Computed values

PBEsol predicts that Ar_Rh at the 60° 1/2⟨110⟩ dislocation in cubic metallic rhodium (Fm-3m, no. 225) (dislocation with b = 1/2⟨110⟩ lying along ⟨110⟩ in the (111) slip plane, defect–image distance 8.0 Å along the line) (remark: the same calculation in r2SCAN missed its lab check in other metals) has a binding energy to the dislocation (positive = attractive) of 1.33 eV.